{"formula": "(201̄) C₆H₈Cl₂CuN₂ surface", "sg": "C2/m", "case": "terminated by Cl over 2 H, from the bulk band edges", "xc": "r2SCAN+rVV10", "valence band maximum below the vacuum level [eV]": 7.1}